triclinic Fe4(OH)12·H2O [P1] was studied in r2SCAN+U, where its maximum integrated spin magnetization within an atomic sphere equals 4.03 μ_B.